Calculated properties

formula  symmetry  case  theory  remark  result
Hf2N  P42/mnm  at 4 GPa  LAK  -  DOS within ~0.2 eV of EF 0.381 states/eV per atom
CoIr2  P-3m1  -  LDA  -  DOS within ~0.2 eV of EF 1.137 states/eV per atom; average Fermi velocity 4.524 10⁵ m/s; electron spin polarization in an energy window around EF -11.93 %; largest atomic spin magnetic moment 1.277 μ_B
MgCoO2  P4/mmm  -  PBEsol  -  DOS within ~0.2 eV of EF 0.707 states/eV per atom; average Fermi velocity 2.657 10⁵ m/s; electron spin polarization in an energy window around EF -73.14 %; largest atomic spin magnetic moment 1.391 μ_B
Li2PdAl  F-43m  -  AM05  -  DOS within ~0.2 eV of EF 0.366 states/eV per atom; average Fermi velocity 8.470 10⁵ m/s
Zr2Ti2VN5  R-3m  -  LDA  -  DOS within ~0.2 eV of EF 0.471 states/eV per atom
Zr2TiNiSi4  Pm  -3% uniaxial strain along [010], other dimensions held  r2SCAN  -  DOS within ~0.2 eV of EF 0.445 states/eV per atom; total energy per atom referenced to zero strain 11.99 meV/atom; uniaxial stress (tension positive) -8.433 GPa
ordered TaSi0.5Ge0.5  Pmm2  +1.5% uniaxial strain along [010]  PBE  -  DOS within ~0.2 eV of EF 0.359 states/eV per atom; average Fermi velocity 6.977 10⁵ m/s
HfMoCSi  R3m  on the lattice of TiMoCSi  r2SCAN  -  DOS within ~0.2 eV of EF 0.518 states/eV per atom; average Fermi velocity 3.955 10⁵ m/s
TaW4CN4  P-6m2  -  LDA (VWN)  doubtful: the k-mesh, or the interpolation on it, may be too coarse  DOS within ~0.2 eV of EF 0.380 states/eV per atom
Au3In  Fm-3m  -  r2SCAN  -  DOS within ~0.2 eV of EF 0.272 states/eV per atom; average Fermi velocity 14.10 10⁵ m/s
Fe2SbPSe6  -  free-standing 2D crystal, +1.5% biaxial strain in its plane  PBEsol  -  DOS within ~0.2 eV of EF 0.831 states/eV per atom; electron spin polarization in an energy window around EF -74.82 %; largest atomic spin magnetic moment 0.781 μ_B; total energy per atom referenced to zero strain 4.503 meV/atom; average in-plane stress (tensile positive) 1.415 N/m
Co2AgPd2Si5  P4mm  -  PBEsol  -  DOS within ~0.2 eV of EF 0.515 states/eV per atom
CuAl  Pm-3m  -  PBEsol  -  DOS within ~0.2 eV of EF 0.323 states/eV per atom; average Fermi velocity 8.850 10⁵ m/s; elastic constant C11 120.7 GPa; elastic constant C12 130.2 GPa; elastic constant C44 52.40 GPa
PbSi3CGe3  R3m  at 6 GPa  PBEsol  -  DOS within ~0.2 eV of EF 0.244 states/eV per atom
Ta4GeC3  P-43m  -  PBE  -  DOS within ~0.2 eV of EF 0.364 states/eV per atom
ZrTa4C5  R-3m  -3% biaxial strain in the (0001) plane  r2SCAN  -  DOS within ~0.2 eV of EF 0.258 states/eV per atom